| crystal | system | method | remark | ⁹¹Zr dipolar hyperfine term T (A∥ = a_iso + 2T) [MHz] |
|---|---|---|---|---|
| monoclinic ZrO2 | Zr monovacancy, charge -1, spin 1/2, about C1 symmetry, nucleus: Zr with 7 O at 2.04 to 2.39 Å, 3.34 Å from the atom with the most spin | HSE06 | the state is in doubt; the isotropic part lacks core polarization | -0.20 |